HISS run on Fe8Co4GaGe3 in P-43m, No. 215 finished: density of states within about 0.4 eV of the Fermi level = 0.301 states/eV per atom, spin polarisation near the Fermi level = -34.21 %, largest spin moment on one atom = 3.236 μB